Simulation summary

PBEsol gives ordered Sc₀.₈₇₅Ga₀.₁₂₅N (No. 139) an E_f of -1.80 eV atom⁻¹.
rVV10 gives Mo3HfS7Te (P3m1) a bulk modulus of 53 GPa.
HISS+SOC predicts that K₃Sc₂AlSb₃H₃ (No. 146) has a computed energy band gap of 2.38 eV.
PBEsol+U predicts that CaLa₂TiO₆ (No. 146) has a computed energy band gap of 3.79 eV.
rVV10 predicts that NbMoSSe3 (P3m1) has an E_f of -0.76 eV atom⁻¹.
MACE-MPA-0 (machine-learned potential) predicts that Rb₂SeCl₄I₂ (No. 87) has a bulk modulus of 7 GPa.
PBEsol predicts that CsBC (No. 194) has an average volume per atom of 14.6 A^3/atom.
PET-OMAD-S (machine-learned potential) predicts that Zr₂TaRu₆Sn₃ (No. 65) has an average volume per atom of 16.3 A^3/atom.
r2SCAN+rVV10 predicts that ordered MoS₀.₇₅Se₀.₂₅Te (No. 156) (remark: without LO-TO splitting) has a highest-frequency Γ mode without LO–TO splitting of 434 cm-1.
TM predicts that delafossite PdCoO2 (R-3m) has an average volume per atom of 10.3 A^3/atom.
HSE06+BSE gives AlB₂N₃ (No. 115) a refractive index n at 589 nm with electron-hole interaction of 2.188.
evGW@r2SCAN predicts that Rb₂Na₂HgAs₂ (No. 166) (at the lattice parameters of K₂Na₂HgAs₂) has a computed direct gap Eg,dir of 2.073 eV.